Computed values

[r2SCAN ΔSCF on r2SCAN+rVV10 geometries] surface-fluorinated (-111)-oriented monoclinic HfO2 (fluorine areal density 18.3 nm⁻²), surface Hf atom (bonded to 3 O and 4 F, and to C of the adsorbate; 2.2 Å below the adsorbate-free surface's top heavy atom) beside intact adsorbed AlMe3, surface concentration Γ = 0.76 nm⁻² (remark: its lab check passed, but had no case like this; the surface is metastable, as it has a lower form; partly dissociated, with a bond stretched by over 18%; its calibration, in a metal, may not carry over; at best metastable, as a reacted form is lower; a bond of the surface opens; less sure, as electrons probably drifted into a level that the hole pulls down; less sure for a transition metal in a compound): Hf 4f7/2 core ionization energy (relative to the vacuum level of the surface with no adsorbate, calibrated using one experimental peak) = 24.35 eV